Computed values

Task: estimate the LDA+U result for TeTiO$_{4}$ (space group No. 65).
Answer: electron effective mass 0.45 m0

Q: What does DFT-LDA give for AlInO$_{3}$ (space group No. 161)?
A: The electron effective mass is 0.27 m0.

Q: What does DFT-LDA give for VNb$_{2}$TaO$_{10}$ (space group No. 6)?
A: The electron effective mass is 1.10 m0.

Q: What does GGA-PBE give for ordered Sn$_{0.2}$Si$_{0.8}$C (space group No. 160)?
A: The electron effective mass is 0.30 m0.